monoclinic Pb2SrBa (Pm) by PET-OMat-S (machine-learned potential) -> energy of mixing from BaPb and SrPb in the Cmcm structure 9.476 meV/atom